First-principles data

r²SCAN predicts that Ag$_4$Pt [C2/m, #12] has a formation energy from the elements of 0.0 eV per atom.

r2SCAN+rVV10 gives C$_{16}$H$_{14}$ [P2$_1$, #4] a formation energy from the elements of 0.0 eV per atom.

r2SCAN+U predicts that IrFeSr$_4$O$_8$ [Cmmm, #65] has a formation energy from the elements of -2.4 eV per atom.

r²SCAN gives Pd$_5$RhZr$_2$ [Pbam, #55] a formation energy from the elements of -0.8 eV per atom.

r²SCAN gives ErBO3 [C2/c] a formation energy from the elements of -3.4 eV per atom.

r²SCAN gives In$_3$Y$_5$Sr [P6$_3$/mcm, #193] a formation energy from the elements of -0.5 eV per atom.

r²SCAN predicts that PuRhPbO$_6$ [P$\bar{3}$1c, #163] has a formation energy from the elements of -1.7 eV per atom.

r²SCAN predicts that Zr$_2$HfYP$_4$ [P2/m, #10] has a formation energy from the elements of -1.6 eV per atom.

r²SCAN predicts that ZnFeTa$_4$ [P4/mcc, #124] has a formation energy from the elements of 0.0 eV per atom.

r²SCAN predicts that Y2AgIn [P4/mmm] has a formation energy from the elements of -0.5 eV per atom.

r²SCAN gives Zr3Mo [Imm2] a formation energy from the elements of 0.0 eV per atom.

r2SCAN+rVV10 predicts that C$_{16}$H$_{10}$ [P2$_1$/c, #14] has a formation energy from the elements of 0.2 eV per atom.